We ran PBEsol on Ag2BaGeSn in I4mm, no. 107 and found that its calculated electronic band gap is 0.00 eV.
We ran r2SCAN, averaged at 300 K on CaFeLiN2 in C2/m, no. 12 and found that its avg. mh* is 2.74 m₀.